Simulation summary

Q: What does r2SCAN+rVV10 give for the band of the bend of OH bonded to Si (mixed with the motion of the slab's own bonds; one mode per cell) at the reacting site before the step O-HfCl3* + H2 → O-HfHCl2* + HCl (earlier: HfCl4 binds at O-H and loses Cl as HCl) on (101)-oriented alpha-cristobalite SiO2 with 4.9 Q3 Si-OH surface sites per nm² (1.6 nm² cell) (remark: not checked against measurements; less sure, as it couples to atoms that were held)?
A: The IR intensity per cell from the dynamic dipole normal to the surface is 37 km/mol.

Task: estimate the GGA-PBEsol result for the band of the bend of GeH bonded to B and two Ge (mixed with the Ge-B stretch of BH2 bonded to two Ge; skeletal bend at GeH bonded to B and two Ge; the lower in wavenumber of 2 such; one mode per cell) at the reacting site after the step BH3(g) → BH2* + H* (at the two atoms of one dimer (bare Ge and bare Ge)) on clean Ge(001)-2×1 (2.6 nm² cell) (remark: not checked against measurements; other bonds also changed, which the equation doesn't show; the product may have lower forms).
Answer: IR intensity per cell from the dynamic dipole normal to the surface 0.5 km/mol

Q: What does GGA-PBEsol give for the band of the antisymmetric N-H stretch of weakly hydrogen-bonded NH2 bonded to Si (3 modes per cell) at the reacting site before the step N-H* + Ru(EtCp)(dmpd) → N-Ru(EtCp)* + Hdmpd (dmpd = 2,4-dimethylpentadienyl) on β-phase Si3N4 (0001) surface with areal densities of 6.0 NH2/nm² and 6.0 NH/nm² (1.5 nm² cell) (remark: not checked against measurements; rough, from few k-points)?
A: The IR intensity per cell summed over both in-plane directions is 110 km/mol.

Q: What does r2SCAN+rVV10 give for the band of the torsion of OH bonded to Hf (mixed with the motion of the slab's own bonds; one mode per cell) at the reacting site before the step O-H* + TiCl4 → O-TiCl3* + HCl on hydroxyl-terminated monoclinic HfO2(-111) with 2.3 terminal and 2.3 bridged OH per nm² (1.3 nm² cell) (remark: not checked against measurements; less sure, as it couples to atoms that were held)?
A: The IR intensity per cell from the dynamic dipole normal to the surface is 22 km/mol.